Computed values

compound, space group, method, V/N [Å^3/atom]
Ca2SiF8, No. 12, SevenNet-0 (machine-learned potential), 12.8